Formula  Symmetry  System  lab value  Theory  Remark  Result
caesium nitrite (CsNO$_{2}$)  P3$_{1}$21  Ge at the N position, 5.56% Ge-doped  -  RS-DDH  doubtful  computed largest gap near E$_{F}$ 4.296 eV
ordered Sn$_{0.2}$Ge$_{0.4}$Si$_{0.4}$  Imm2  -  -  HSE06 hybrid DFT  -  computed largest gap near E$_{F}$ 0.548 eV; computed HOMO-LUMO gap 0.548 eV
Cd$_{4}$Hg$_{2}$S$_{5}$Te  C222  neutral Te antisite on the S site (site 1 of 3), supercell size: 24 atoms  -  HSE06 hybrid DFT  -  computed largest gap near E$_{F}$ 1.116 eV; computed HOMO-LUMO gap 1.116 eV
Ba$_{2}$BrF$_{2}$I  P4mm  neutral Br monovacancy, supercell size: 24 atoms  -  DD-r2SCANH  -  computed largest gap near E$_{F}$ 4.254 eV; computed HOMO-LUMO gap 2.016 eV; total spin moment m$_{s}$ of the cell 1 Bohr magnetons; maximum atom-resolved spin moment 0.019 Bohr magnetons
cotunnite-type manganous fluoride  -  -  MnF2 (phase not stated): band gap 9.9 eV (polymorph uncertain); MnF2 (rutile, P42/mnm): ordered moment 5 μB (for Mn)  RS-DDH  not the ground state  computed largest gap near E$_{F}$ 6.322 eV; computed HOMO-LUMO gap 6.322 eV; maximum atom-resolved spin moment 4.513 Bohr magnetons
GdNaSe$_{2}$  R$\bar{3}$m  S at the Se position, 7.14% S-doped  -  HSE06 hybrid DFT  doubtful: the k-points may have missed a band edge, or a crossing of bands  computed largest gap near E$_{F}$ 3.215 eV; computed HOMO-LUMO gap 3.215 eV
trirutile-type nickel tantalate  -  Na at the Ta position, 1-in-8 replacement  -  DD-RSH-CAM  -  computed largest gap near E$_{F}$ 1.696 eV; computed HOMO-LUMO gap 1.583 eV; total spin moment m$_{s}$ of the cell 4 Bohr magnetons; maximum atom-resolved spin moment 1.512 Bohr magnetons
Cd$_{7}$Se$_{5}$Te$_{3}$Zn  P3m1  neutral Te antisite on the Cd site (site 7 of 7), supercell size: 48 atoms  -  HSE06 hybrid DFT  -  computed largest gap near E$_{F}$ 1.013 eV; computed HOMO-LUMO gap 1.013 eV
CaHfO3  Imma  -  -  optB86b-vdW  -  computed largest gap near E$_{F}$ 4.117 eV; computed HOMO-LUMO gap 4.117 eV
fergusonite lutetium orthotantalate  C2/c  Re at the Lu position, 12.5% Re-doped  -  B1WC  -  computed largest gap near E$_{F}$ 2.251 eV; computed HOMO-LUMO gap 1.554 eV; total spin moment m$_{s}$ of the cell 2 Bohr magnetons; maximum atom-resolved spin moment 1.747 Bohr magnetons
GeHf$_{2}$O$_{8}$Sn  Pmmm  N at the O position (next to 1 Hf and 2 Sn), 1-in-24 replacement  -  HSEsol  -  computed largest gap near E$_{F}$ 2.655 eV; computed HOMO-LUMO gap 2.655 eV; total spin moment m$_{s}$ of the cell 1 Bohr magnetons; maximum atom-resolved spin moment 0.747 Bohr magnetons
Cd$_{2}$Mg$_{3}$O$_{7}$Zn$_{2}$  Cm  neutral Cd antisite on the Zn site (site 2 of 2), supercell size: 42 atoms  -  DFT (PBEsol)  -  computed largest gap near E$_{F}$ 0.744 eV; computed HOMO-LUMO gap 0.744 eV